## rhombohedral Ca6Cu14MgZn2Ag (R3m)
MS-PBEl results
density of states within about 0.4 eV of the Fermi level: 0.450 states/eV per atom

## rock-salt ZrC (Fm-3m), Ga substituting for Zr, 1 in 16
r²SCAN results
lattice constant a: 4.701 Å
mean distance from the doped site to its 6 nearest neighbours: 2.369 Å
change in volume per atom: -0.694 %

## Hf3SSe3Te2 (P3m1)
r2SCAN+SOC results
density of states within about 0.4 eV of the Fermi level: 0.172 states/eV per atom

## triclinic Cu7GaAl4 (P-1), neutral Cu vacancy defect (next to 5 Al, 6 Cu and 1 Ga), 24-atom cell
r²SCAN results
density of states within about 0.4 eV of the Fermi level: 0.223 states/eV per atom

## Zn2SiO4 (P-3m1)
MACE-MPA-0 (machine-learned potential) results
elastic constant C11: 113.9 GPa
elastic constant C12: 127.6 GPa
elastic constant C13: 82.72 GPa
elastic constant C33: 293.9 GPa
elastic constant C44: 43.95 GPa

## triclinic Ba2Ru7O18 (P-1), Sn dopant on a Ru site (site 4 of 4), 1 in 7
r2SCAN+D3(BJ)-ATM results
remark: doubtful: the cells may be in different spin or electronic states, so their differences needn't come from the stated change
spin polarisation near the Fermi level: -26.38 %
net spin moment of the cell: 4.03 μB

## Zr5Ru (C2/m), (100) surface, 15.4 Å film
r2SCAN+SOC results
work function: 3.4 eV

## Ni6In2BiSb (P-6m2), neutral C interstitial, 30-atom cell
mBEEF results
density of states within about 0.4 eV of the Fermi level: 0.532 states/eV per atom

## AlB2-type ScB2 (P6/mmm), (10-11) surface, 4.3 Å film
GGA-PBEsol results
surface energy: 2.7 J/m²

## orthorhombic Ti5Pd (Cmmm)
TPSS results
density of states within about 0.4 eV of the Fermi level: 1.468 states/eV per atom

## CaIrO3-type NaCoF3, (110) facet, 11.4 Å film
r²SCAN results
ionization potential: 5.1 eV

## monoclinic Cu8Pt3 (C2/m)
EAM (force field) results
volume: 12 Å³ per atom

## tau-MnAl (P4/mmm)
HSE results
remark: doubtful
volume: 15 Å³ per atom

## orthorhombic Ni3Ge2 (Pmma)
r²SCAN results
volume: 13 Å³ per atom

## Ba3LaO4 (C2/m), (010) surface, 9.4 Å film
BEEF-vdW results
remark: doubtful: it includes the strain energy of another functional's geometry
surface energy: 0.7 J/m²

## Sr2Au4Al3Ge (P-4m2), Si substituting for Ge, 1 in 4
GGA-PBEsol results
substitution energy: 0.0 eV

## monoclinic Ti3NbCo8 (Cm), Zr dopant on a Ti site (next to 12 Co and 4 Ti), 1 in 9
GGA-PBEsol results
remark: doubtful: it relaxed to a cell whose proportions differ from the given one's by over 8%
density of states within about 0.4 eV of the Fermi level: 1.402 states/eV per atom

## CaCuO2 (P4/mmm), Sn substituting for Cu, 1 in 8
r2SCAN+rVV10 results
remark: doubtful
substitution energy: -0.3 eV

## orthorhombic TaRh6Pt5 (Cmmm), neutral Pt vacancy defect (site 2 of 3), 36-atom cell
r2SCAN+SOC results
density of states within about 0.4 eV of the Fermi level: 1.079 states/eV per atom

## Nb3WMo2 (Imma)
HSE results
density of states within about 0.4 eV of the Fermi level: 0.594 states/eV per atom

## cubic Ti3TaN (Pm-3m), neutral Ti vacancy defect, 40-atom cell
r2SCAN+D3(BJ) results
density of states within about 0.4 eV of the Fermi level: 0.697 states/eV per atom

## LaRuCo2 (R3m), (11-20) surface, 6.2 Å film
GGA-PBEsol results
density of states within about 0.2 eV of the Fermi level: 1.334 states/eV per atom
spin polarisation near the Fermi level: -48.06 %
largest spin moment on one atom: 1.396 μB

## CoSn2 (I4/mcm), Ni substituting for Sn, 6.25% Ni
r²SCAN results
lattice constant a: 6.295 Å
lattice constant c: 5.391 Å
mean distance from the doped site to its 15 nearest neighbours: 3.198 Å
change in volume per atom: -1.174 %

## tetragonal ZrTa2C3 (I4/mmm), (001) facet, 20.3 Å film
r2SCAN+rVV10 results
density of states within about 0.2 eV of the Fermi level: 0.326 states/eV per atom

## orthorhombic KSrNb2O6 (Cmmm), N dopant on an O site (site 1 of 2), 1 in 18
r²SCAN results
substitution energy: 3.1 eV

## orthorhombic Ti2Zn5Si (Pbam), (100) facet, 5.5 Å film
HSE results
density of states within about 0.2 eV of the Fermi level: 0.445 states/eV per atom

## In4GaP2As3 (P1), neutral As vacancy (site 3 of 3), 30-atom cell, from the pure elements
r²SCAN results
defect formation energy: 2.9 eV

## monoclinic La6AgGa (C2/m)
rev-vdW-DF2 results
density of states within about 0.4 eV of the Fermi level: 1.105 states/eV per atom

## rhombohedral KCrTe2 (R-3m)
r²SCAN results
volume: 30 Å³ per atom

## hexagonal Sc4GaGeC2 (P-6m2), (11-20) facet, 6.5 Å film
HSE results
work function: 2.6 eV

## HfWN (P3m1), (11-20) surface, 4.7 Å film
r²SCAN results
density of states within about 0.2 eV of the Fermi level: 0.475 states/eV per atom

## ScIn3Ga4N8 (Pm), O substituting for N (site 8 of 8), 1 in 16
SevenNet-l3i5 (machine-learned potential) results
substitution energy: -2.0 eV